Simulation summary

Ta(NtBu)(NEt2)3 adsorbed on fluorinated α-Al2O3(0001), with 15.3 bridging F per nm², coverage 0.73 per nm², intact by rev-vdW-DF2//r2SCAN+rVV10 (remark: not checked against measurements) → E_slab+ads − E_slab − E_ads,free -0.74 eV
isolated neutral Be–Nb atom pair, lowest electronic state found, head-on collision, by centre-of-mass energy by scalar-relativistic CCSD(T) (remark: not checked against measurements) → r_min(E = 1000 eV) 0.3513 angstrom, r_min(E = 3000 eV) 0.2084 angstrom
CH₂CHCHCH₂ adsorbed on Mo(110), 1.12 nm² cell by optB88-vdW//rev-vdW-DF2 (remark: a forced packing, past saturation) → mean energy of adsorption per adsorbed species at 4.5 nm⁻² (more negative = stronger binding, zero = unbound) -1.57 eV
free-standing (100) slab of monoclinic (P21/c) Hf₀.₅Zr₀.₅O₂ with 6 cation layers, Hf and Zr in alternate planes, with 2 H2O taken up on each face per 27 Å² cell by r2SCAN+rVV10 (remark: not checked against measurements) → cation interlayer distance d_1,2, counted from the surface and averaged over the two sides of the slab 2.257 angstrom, cation interlayer distance d_2,3, counted from the surface and averaged over the two sides of the slab 2.791 angstrom, cation interlayer distance d_3,4, counted from the surface and averaged over the two sides of the slab 2.249 angstrom
Ru(0001), with a quarter layer of O in hcp hollows (2×2) versus amorphous HfO2 with 6.7 OH per nm², initial uptake of MoO2Cl2 with no inhibitor, precursor at 10 Pa by transition-state theory on rev-vdW-DF2//r2SCAN+rVV10 (no better than guessing on published processes) (remark: this method missed its lab check on sticking probabilities; first steps on ideal surfaces, not a film's selectivity; one patch of a glass that a learned potential made; this approach missed its lab check on selectivity; uptake on O-covered Ru may be too high) → log10 of the uptake rate on O-covered Ru over that on HfO2 (250 °C) 0.0, log10 of the uptake rate on O-covered Ru over that on HfO2 (400 °C) 0.0
decomposition of chemisorbed or physisorbed SiHCl₃ to surface-bound SiHCl₂ and Cl on Ni/Si-terminated NiSi(111) by RPBE//rev-vdW-DF2 (remark: a lower path, on which other bonds change too, may exist) → transition-state level on the energy profile, with the gas-phase reactant as zero 1.11 eV
c-In₂O₃, complex of tungsten replacing indium and an indium monovacancy, in its lowest form at each charge by r2SCAN meta-GGA (remark: not checked against measurements) → lowest principal value of the force dipole tensor at defect charge q = 0 (positive when it dilates the crystal) -3.7 eV, intermediate principal elastic dipole component, charge 0 (sign convention: positive = expansive) -0.3 eV, P_1 in the 0 charge state (elastic dipole principal values ordered P_1 ≥ P_2 ≥ P_3, positive for dilatation of the crystal) 1.8 eV
wurtzite GaN (P6₃mc), magnesium replacing gallium, in its lowest form at each charge by r2SCAN meta-GGA (remark: unreliable, as a carrier is only weakly bound; not checked against measurements) → biaxial strain coefficient of the formation energy, (001) plane, tensile strain positive, charge state q = 0 -32 meV/%, minimum ∂E_form/∂ε over orientations, uniaxial tension along [100] with lateral relaxation, charge state 0 -11 meV/%, highest slope of formation energy vs. tensile strain among defect orientations, uniaxial stress along [100], charge 0 -11 meV/%
hexagonal La₂O₃ (P3̄m1), complex of nitrogen replacing oxygen and a hydrogen interstitial, in its lowest form at each charge by r2SCAN meta-GGA (remark: not checked against measurements) → relaxation volume of the defect with charge 0 5.8 Å3, biaxial strain coefficient of the formation energy, (001) plane, tensile strain positive, charge state q = 0 -60 meV/%, strain derivative of the defect formation energy under uniaxial tension along [100], charge state 0 -11 meV/%
Co (P6₃/mmc), random distribution of interstitial carbon, 12.0 per 100 lattice sites, begun with parallel moments by GGA-PBEsol → approx. Co share of PDOS(E_F) 99 %, approx. C share of PDOS(E_F) 1 %
TaSi₂ (P6₂22), off-center F on the Si site by PBEsol + defect scattering theory (remark: not checked against measurements) → orientationally averaged specific residual resistivity (dilute limit) 51.4 μΩ cm per at.%
amorphous ternary oxide containing indium and zinc in a mole ratio of 5 to 1, O atom (bonded to 2 In and 2 Zn at 2.00 to 2.17 Å), defect-free, quenched sample 2 by r2SCAN with semicore states (remark: such values missed their lab check; a learned potential made the glass) → nuclear quadrupole coupling constant C_Q of ¹⁷O -1.83 MHz
amorphous ternary oxide containing gallium and zinc in a mole ratio of 1 to 1, O atom (of a hydroxyl; neighbours Zn at 1.97 Å (which has 4 O), Zn at 1.98 Å (4 O), Zn at 2.26 Å (4 O); H at 0.973 Å; 0.97 Å from the defect) at interstitial H (charge -1; as a hydroxyl; nearest metals Zn at 2.5 Å, Ga at 2.6 Å, Zn at 2.6 Å, Zn at 2.6 Å and Zn at 2.6 Å) by LAK ΔSCF on r2SCAN geometries (remark: a learned potential made the glass; it may ionize in a larger cell; metals trap two of the electrons, and in HSE06 such forms are almost never as stable as charge +1; includes a lasting rearrangement of the glass; without the cell's charged background, about 0.2 eV higher per unit of positive charge) → core-electron binding energy shift ΔCEBE of O 1s from the O mean in the defect-free film 1.33 eV
amorphous InGaZnO4 (cooled at 270 K/ps), O atom (bonded to 2 In and 1 Ga; to 3 In and 1 Ga without the defect; 2.19 Å from the defect) at an O vacancy (charge 0; the missing O was bonded to 2 In and 1 Ga; nearest metals Ga at 1.1 Å, In at 2.0 Å, In at 3.0 Å, Zn at 3.2 Å and In at 3.6 Å) by LAK on r2SCAN geometries (remark: such values missed their lab check; a learned potential made the glass; includes a lasting rearrangement of the glass) → nuclear quadrupole coupling constant C_Q of ¹⁷O 4.32 MHz
perfect crystal of fcc Cu, pulled normal to (111) at 0 K with the lateral lattice held and no shear, in its smallest cell, which allows no slip by RPBE (remark: not checked against measurements) → ideal tensile strength σ_max (peak normal stress) 18.8 GPa
W(110) + 0.9 F nm⁻² (terrace), etch step *WF + *F → WF2(g) (the W is an adatom, and takes F from the terrace), 1.13 nm² cell by RPBE//r2SCAN+rVV10 (remark: not checked against measurements; its electronic state is in doubt) → overall activation energy with desorption included, taken as the largest climb from any state to a later one 5.22 eV
an adatom of Sn on free-standing monolayer 2H-MoSe2 by rev-vdW-DF2 → stable charge state at midgap Fermi level 0.00 e
wz-GaN:Mg,Ge with 25% Mg and 25% Ge as percentages of all cation sites, stress-free, one quasi-random Ga24Mg12Ge12N48 cell by r2SCAN+rVV10 → Bader charge of Ga (average) 1.66 e, Bader charge of Mg (average) 1.70 e, Bader charge of Ge (average) 2.05 e, Bader charge of N (average) -1.77 e
W(CO)₆ adsorbed on Si-terminated t-WSi₂(112) by rev-vdW-DF2 (remark: this method missed its lab check) → chemisorption or physisorption energy (negative if bound) -0.75 eV, formation energy w.r.t. W(s) + CH₄(g) + H₂O(g) + H₂(g) 10.80 eV
polar Pca2₁ phase of ZrO₂ with 6.25 cat.% Sc and F on 3.12% of anion sites, stress-free, one quasi-random Zr30Sc2O62F2 cell, single domain, axis 1 the long one and 3 along the polarization as counted from fluorite by GGA-PBEsol (remark: not checked against measurements) → C11 358 GPa, C22 367 GPa, C33 361 GPa, C23 124 GPa, C13 108 GPa, C12 141 GPa
Si–C bond cleavage by aqueous OH⁻ in the low-k organosilicate cluster model SiF₃-CH₃, 2 further explicit waters, etchant at 1 mol/L, associative path by ωB97M-V/SMD//B3LYP-D4 (remark: this method missed its lab check) → free energy of the pre-reaction complex with respect to the isolated reactants at 25 °C 31.8 kJ mol⁻¹, ΔG at 25 °C from the separated reactants to the first transition state (Si–O bond formation with hydrogen transfer) 34.8 kJ mol⁻¹, free energy of the adduct intermediate relative to the isolated reactants at 25 °C -58.1 kJ mol⁻¹, Gibbs energy of the second transition state relative to the separated reactants (Si-O forms, Si-C breaks and H transfer, 25 °C) 83.6 kJ/mol, Gibbs free energy of the product complex relative to the separated reactants at 25 °C -158.4 kJ mol⁻¹
β-Si₃N₄(0001) surface with 6.0 NH₂/nm² and 6.0 NH/nm², reaction N-H* + SiPh(OMe)3 → N-SiPh(OMe)2* + MeOH (first ligand exchange), 1.50 nm² cell by transition-state theory on rev-vdW-DF2//r2SCAN+rVV10 (remark: r2SCAN+rVV10 missed its lab check on barriers; a higher saddle may lie on the way) → base-10 logarithm of the rate constant (s⁻¹) at 100 °C, with the adsorbed state as the initial state -0.8, base-10 logarithm of the rate constant (s⁻¹) at 200 °C, with the adsorbed state as the initial state 1.9, base-10 logarithm of the rate constant (s⁻¹) at 300 °C, with the adsorbed state as the initial state 3.7, base-10 logarithm of the rate constant (s⁻¹) at 400 °C, with the adsorbed state as the initial state 5.0
Si DB (three C back bonds) with the DB atom replaced by N near the interface of SiO₂ on the (0001) and (000-1) faces of 4H-SiC, 0.8 Å into the 4H-SiC from interface 1, the Si face, (0001), of 4H-SiC against SiO2 by HISS (remark: one site in one model; one charge is only metastable; the same calculation in HSE06 missed its lab check) → trap energy E_T − E_V for the +2/+1 transition, with E_V of 4H-SiC -0.32 eV, trap energy E_T − E_V for the -1/-2 transition, with E_V of 4H-SiC 3.74 eV
diamond cubic Si (Fd3̄m), complex of a substitutional boron dopant and a substitutional selenium dopant, charge +1, C3v symmetry, local vibrational mode: the only one, 2-fold degenerate by r2SCAN meta-GGA → harmonic vibrational frequency shift on substituting ¹⁰B for the defect's ¹¹B 25.7 1/cm